DFT results

Formula, System, Functional, Remark, Pt 4f BE shift referenced to the Pt_i defect with charge 0 [eV]
4H-SiC, "Pt_i center, 4H polytype, charge -2, atom: Pt with 3 C at 2.03 to 2.38 Å and 5 Si at 2.15 to 2.57 Å, part of the defect", PBEsol ΔSCF on r²SCAN geometries, "such values missed their lab check, which had only other elements", -1.26